Task: estimate the PET-OMat-S (machine-learned potential) result for Fe3CoNi12 (P4/mmm).
Answer: shear modulus (Hill average) 94.23 GPa, Young's modulus (Hill average) 237.8 GPa, elastic constant C11 242.4 GPa, elastic constant C12 128.5 GPa, elastic constant C13 128.3 GPa and elastic constant C33 242.5 GPa

Q: What does HSE06 hybrid DFT give for beta-FeB (remark: doubtful)?
A: The shear modulus (Hill average) is 143.1 GPa, the Young's modulus (Hill average) is 344.6 GPa, the Poisson's ratio (Hill average) is 0.204, the longitudinal speed of sound in a polycrystal is 7.849 km/s, the transverse speed of sound in a polycrystal is 4.784 km/s and the elastic Debye temperature is 760.4 K.
In experiments on FeB (Pnma), the Young's modulus is 343 GPa (298 K) and the Poisson's ratio is 0.15.

Q: What does SevenNet-l3i5 (machine-learned potential) give for orthorhombic Pt-Cu compound Pt5Cu7 (Cmmm)?
A: The shear modulus (Hill average) is 45.59 GPa, the Young's modulus (Hill average) is 127.0 GPa, the Poisson's ratio (Hill average) is 0.393, the longitudinal speed of sound in a polycrystal is 4.234 km/s, the transverse speed of sound in a polycrystal is 1.778 km/s and the elastic Debye temperature is 250.6 K.

Task: estimate the r2SCAN meta-GGA result for tetragonal Al2SnSe (aluminum tin selenide) (I-42d).
Answer: shear modulus (Hill average) 28.19 GPa, Young's modulus (Hill average) 71.73 GPa, elastic constant C11 75.98 GPa, elastic constant C12 43.06 GPa and elastic constant C13 38.51 GPa

Task: estimate the PET-OMat-S (machine-learned potential) result for cubic Zr-Pd-Cu-In compound ZrPdCuIn (F-43m) (on the lattice of TiPdCuIn).
Answer: shear modulus (Hill average) 50.47 GPa, Young's modulus (Hill average) 138.6 GPa, elastic constant C11 210.0 GPa, elastic constant C12 166.9 GPa, elastic constant C44 88.18 GPa and Poisson's ratio (Hill average) 0.373

Q: What does EAM (force field) give for hexagonal Ti-Co-Cu compound Ti3Co2Cu3 (P-62m)?
A: The shear modulus (Hill average) is 31.63 GPa, the Young's modulus (Hill average) is 85.87 GPa, the elastic constant C11 is 118.7 GPa, the elastic constant C12 is 84.84 GPa, the elastic constant C13 is 90.48 GPa and the elastic constant C33 is 140.1 GPa.

Task: estimate the MACE-MPA-0 (machine-learned potential) result for tetragonal Mg2AgAlTe4 (magnesium silver aluminum telluride) (I-42m).
Answer: shear modulus (Hill average) 12.51 GPa, Young's modulus (Hill average) 33.73 GPa, elastic constant C11 47.04 GPa, elastic constant C12 29.86 GPa, elastic constant C13 32.91 GPa and elastic constant C33 47.03 GPa

Task: estimate the MACE-MPA-0 (machine-learned potential) result for rhombohedral KAlSnPbO6 (R3).
Answer: shear modulus (Hill average) 56.98 GPa, Young's modulus (Hill average) 146.4 GPa, elastic constant C11 214.3 GPa, elastic constant C12 94.06 GPa, elastic constant C13 58.06 GPa and elastic constant C33 181.6 GPa

Task: estimate the MACE-MPA-0 (machine-learned potential) result for ZnSiO3 (R-3c).
Answer: shear modulus (Hill average) 130.2 GPa, Young's modulus (Hill average) 328.7 GPa, elastic constant C11 451.7 GPa, elastic constant C12 185.3 GPa, elastic constant C13 96.96 GPa and elastic constant C33 419.4 GPa

Task: estimate the PET-OMat-S (machine-learned potential) result for tetragonal Pt-Mn compound PtMn8 (I4/mmm).
Answer: shear modulus (Hill average) 76.03 GPa, Young's modulus (Hill average) 179.7 GPa, elastic constant C11 196.8 GPa, elastic constant C12 -2.47 GPa, elastic constant C13 71.51 GPa and elastic constant C33 185.7 GPa

Task: estimate the DFT (PBEsol) result for monoclinic Cu2InGaSe2Te2 (C2).
Answer: shear modulus (Hill average) 23.88 GPa, Young's modulus (Hill average) 63.20 GPa, Poisson's ratio (Hill average) 0.323, longitudinal speed of sound in a polycrystal 3.933 km/s, transverse speed of sound in a polycrystal 2.010 km/s and elastic Debye temperature 227.9 K

Task: estimate the MACE-MPA-0 (machine-learned potential) result for cubic CrH3 (chromium hydride) (Pm-3m).
Answer: shear modulus (Hill average) 110.8 GPa, Young's modulus (Hill average) 257.5 GPa, elastic constant C11 300.8 GPa, elastic constant C12 40.06 GPa, elastic constant C44 99.39 GPa and Poisson's ratio (Hill average) 0.162

Q: What does MACE-MPA-0 (machine-learned potential) give for Ba2TaSnO6 (P4/mmm)?
A: The shear modulus (Hill average) is 71.53 GPa, the Young's modulus (Hill average) is 173.1 GPa, the elastic constant C11 is 222.8 GPa, the elastic constant C12 is 56.97 GPa, the elastic constant C13 is 46.64 GPa and the elastic constant C33 is 161.2 GPa.

Task: estimate the PET-OMAD-S (machine-learned potential) result for trigonal NbMoSnC (niobium molybdenum tin carbide) (P-3m1).
Answer: shear modulus (Hill average) 66.29 GPa, Young's modulus (Hill average) 175.6 GPa, elastic constant C11 241.6 GPa, elastic constant C12 117.1 GPa, elastic constant C13 137.5 GPa and elastic constant C33 232.2 GPa

Q: What does PET-OMat-S (machine-learned potential) give for orthorhombic CsErCdSe3 (cesium erbium cadmium selenide) (Cmcm)?
A: The shear modulus (Hill average) is 12.89 GPa, the Young's modulus (Hill average) is 32.27 GPa, the Poisson's ratio (Hill average) is 0.252, the longitudinal speed of sound in a polycrystal is 2.655 km/s, the transverse speed of sound in a polycrystal is 1.528 km/s and the elastic Debye temperature is 158.2 K.

Task: estimate the MEAM (force field) result for tetragonal Mn-Co-Ni compound MnCo3Ni12 (P4/mmm).
Answer: shear modulus (Hill average) 88.03 GPa, Young's modulus (Hill average) 228.9 GPa, elastic constant C11 264.7 GPa, elastic constant C12 153.7 GPa, elastic constant C13 154.1 GPa and elastic constant C33 264.3 GPa

Task: estimate the PET-MAD-S 1.6 (machine-learned potential) result for monoclinic Cs6H4ClF (C2/m).
Answer: shear modulus (Hill average) 7.28 GPa, Young's modulus (Hill average) 17.75 GPa, Poisson's ratio (Hill average) 0.219, longitudinal speed of sound in a polycrystal 2.376 km/s, transverse speed of sound in a polycrystal 1.425 km/s and elastic Debye temperature 146.3 K

Q: What does PET-OMat-S (machine-learned potential) give for trigonal Pb3Cu2Zn2P4 (lead copper zinc phosphide) (P-3m1)?
A: The shear modulus (Hill average) is 30.64 GPa, the Young's modulus (Hill average) is 79.64 GPa, the elastic constant C11 is 121.0 GPa, the elastic constant C12 is 47.84 GPa, the elastic constant C13 is 43.99 GPa and the elastic constant C33 is 89.72 GPa.

Q: What does SevenNet-0 (machine-learned potential) give for orthorhombic Rh-Co-Pt compound Rh3Co4Pt (Pmm2)?
A: The shear modulus (Hill average) is 58.50 GPa, the Young's modulus (Hill average) is 161.0 GPa, the Poisson's ratio (Hill average) is 0.376, the longitudinal speed of sound in a polycrystal is 4.973 km/s, the transverse speed of sound in a polycrystal is 2.217 km/s and the elastic Debye temperature is 317.6 K.

Task: estimate the SevenNet-0 (machine-learned potential) result for Sc4Sb2AsP (P-3m1).
Answer: shear modulus (Hill average) 23.00 GPa, Young's modulus (Hill average) 62.65 GPa, elastic constant C11 96.54 GPa, elastic constant C12 60.69 GPa, elastic constant C13 64.97 GPa and elastic constant C33 108.6 GPa

Q: What does r2SCAN meta-GGA give for Ta3TiW2C3 (P3m1) (remark: doubtful: the cell is unstable against strain in DFT)?
A: The shear modulus (Hill average) is 116.8 GPa, the Young's modulus (Hill average) is 306.3 GPa, the elastic constant C11 is 506.5 GPa, the elastic constant C12 is 148.2 GPa, the elastic constant C13 is 153.4 GPa and the elastic constant C33 is 512.6 GPa.

Q: What does PET-OMAD-S (machine-learned potential) give for CaNa2Se2 (P-3m1)?
A: The shear modulus (Hill average) is 19.35 GPa, the Young's modulus (Hill average) is 48.71 GPa, the elastic constant C11 is 59.81 GPa, the elastic constant C12 is 24.50 GPa, the elastic constant C13 is 21.79 GPa and the elastic constant C33 is 49.16 GPa.

Q: What does rVV10 give for monoclinic C5H5Cl3GaN (P2_1/c)?
A: The shear modulus (Hill average) is 4.54 GPa, the Young's modulus (Hill average) is 12.08 GPa and the Poisson's ratio (Hill average) is 0.329.

Task: estimate the DFT (PBEsol) result for hexagonal Li6AsP (P-6m2).
Answer: shear modulus (Hill average) 32.78 GPa, Young's modulus (Hill average) 76.50 GPa, elastic constant C11 95.65 GPa, elastic constant C12 20.67 GPa and elastic constant C13 2.99 GPa